First-principles data

When trigonal TlCeCoF6 in P-31c is calculated with r²SCAN+U, the magnetic moment per atom is 0.44 μ_B/atom.

When monoclinic Tl2PaI2Cl4 in C2/m is calculated with r²SCAN+rVV10, the magnetic moment per atom is 0.11 μ_B/atom.

We ran r2SCAN meta-GGA on rhombohedral Ag2FeSn3Se8 in R-3m and found that its magnetic moment per atom is 0.00 μ_B/atom.

We ran r²SCAN+U+rVV10 on monoclinic MnPaI6 in C2/m and found that its magnetic moment per atom is 0.75 μ_B/atom.

When triclinic Mn3Fe2Sb(PO4)6 in P1 is calculated with r²SCAN+U, the magnetic moment per atom is 0.00 μ_B/atom.

We ran r2SCAN meta-GGA on cubic GdNi4RhH7 in F-43m and found that its magnetic moment per atom is 0.48 μ_B/atom.

When monoclinic Ag3ZrI2Cl6 in C2/m is calculated with r²SCAN+rVV10, the magnetic moment per atom is 0.00 μ_B/atom.

We ran r2SCAN meta-GGA on rhombohedral Ba7Ir(BO3)6 in R-3 and found that its magnetic moment per atom is 0.03 μ_B/atom.